Simulation summary

Calculations on the gas-phase dissociative electron attachment e⁻ + ZnMe(nBu) → Zn(nBu) + CH3⁻ with ωB97M-V//ωB97X-D3(BJ) (remark: not checked against measurements) yield a thermochemical threshold energy at 0 K of 3.09 eV.
Calculations on an isolated [100] nanowire with a diameter of 1.01 nm, made of W (tungsten) (space group Im-3m) (16 atoms per repeat, 300 K, current along the wire, by projection on atomic spheres) with r2SCAN yield a share of the ballistic conductance (on the undercoordinated atoms) of 86.0 %.
With ωB97M-V//ωB97X-D3(BJ), we obtain for the gas-phase dissociation styrene⁺ → C8H7⁺ (SMILES [CH]=Cc1ccccc1) (rearranged) + H (remark: not checked against measurements) a dissociation energy at 0 K of 2.73 eV.
With LDA, we obtain for vacancy-compensated Sr-doped Pca2₁ Hf0.75Zr0.25O2, Sr on 6.25% of cation sites and vacancies on 3.12% of O sites (stress-free, one quasi-random Hf23Zr7Sr2O62 cell, single domain, axis 1 the long one and 3 along the polarization as counted from fluorite) (remark: not checked against measurements) a piezoelectric constant e33 of -1.55 C/m², a piezoelectric constant e31 of -0.93 C/m², a piezoelectric constant e32 of -1.62 C/m², a piezoelectric constant e15 of -0.15 C/m² and a piezoelectric constant e24 of 0.57 C/m².
With optB88-vdW//rev-vdW-DF2, we obtain for the reaction CHCHC* → CCHC* + H* on Rh(111) precovered with 4.0 I per nm² (1.01 nm² cell) (remark: not checked against measurements) a reaction energy (each species adsorbed separately) of 0.44 eV.
With ωB97M-V//ωB97X-D3(BJ), we obtain for gaseous CoH(chd) (name: (1,3-cyclohexadiene)hydridocobalt) (remark: not checked against measurements; a ground state's spin is unsure; spin-contaminated) an anion vertical detachment energy of 1.16 eV.
With r2SCAN, we obtain for wurtzite-type Al0.75Sc0.25N with lutetium substituted on 2.08% of the cation sites (stress-free, one quasi-random Al35Sc12LuN48 cell, lowest unconstrained path found for polarization reversal in 48 formula units) (remark: not checked against measurements) a switching barrier of 72.4 meV per formula unit.
Calculations on a surface Ge atom (bonded to 2 H and 2 Si; 0.1 Å above the adsorbate-free surface's top heavy atom) beside reacted F2 (split into 2 × F (on Si)) on Si0.5Ge0.5(100)-(2×1), with one H on each dimer atom (coverage 0.82 per nm²) with PBEsol ΔSCF on r2SCAN+rVV10 geometries (remark: one random arrangement of the alloy; a 3p hole stands in for the 3d one; other products may be lower) yield a core-level Ge 3d5/2 binding energy (from the vacuum level of the adsorbate-free surface, calibrated to one measured line) of 34.02 eV and a core-level Ge 3d5/2 binding-energy shift (relative to the substrate's own line) of 0.33 eV.
Calculations on the dissociation of BF2(NH2) into BF(NH2) and F in the gas phase with B2GP-PLYP-D3(BJ)//ωB97X-D3(BJ) (remark: not checked against measurements) yield a bond dissociation energy at 0 K of 7.25 eV.
Calculations on the etch step (*Si)(*SiH)2SiH + HBr(g) → (*SiH)2SiHBr + *SiH (HBr breaking the Si-Si back bond) on Si(110) surface with each topmost Si atom bonded to one H atom (1.25 nm² cell) with r2SCAN+rVV10 yield a length of the new Si-Br bond in the product of 2.25 Å and a length of the new Si-H bond in the product of 1.49 Å.
With r2SCAN with HSE06 band edges, we obtain for phosphorus on the boron site (P_B) in zinc-blende boron nitride (in the growth that favours it most, with chemical potentials relative to the elements of 0 eV for P and -1.6 eV for B) (remark: an unsure finite-size correction; not checked against measurements) a formation energy with Fermi level at valence band top (charge +2) of -1.25 eV and a formation energy with Fermi level in mid gap of 4.54 eV.
With HSE06 (partly with r2SCAN force constants) + T-matrix and Boltzmann transport, we obtain for tantalum on the silicon site (Ta_Si) in beta-silicon nitride (space group P63/m) (charge +1, no free-carrier scattering, averaged over directions) (remark: the same calculation in r2SCAN missed its lab check on dopants that give free carriers; the defect's scattering is probably a little low; this method makes the pure crystal's conductivity far too high) a lattice thermal conductivity at 300 K (1e17 defects/cm³) of 203 W/(m K), a lattice thermal conductivity at 300 K (1e18 defects/cm³) of 190 W/(m K), a lattice thermal conductivity at 300 K (1e19 defects/cm³) of 138 W/(m K) and a lattice thermal conductivity at 300 K (1e20 defects/cm³) of 59.7 W/(m K).